Computed values

According to r2SCAN+U, Na2NiPtO4 (P2/m) has a hole mass along the b-axis of 0.86 m₀ and an a-axis hole effective mass of 11 m₀.